First-principles data

* BaAl2Si2 in I4/mmm: r²SCAN average imaginary part of the interband relative permittivity (800–2500 nm) 9.6
* LaPtZn2 in Cmcm: r²SCAN average imaginary part of the interband relative permittivity (800–2500 nm) 31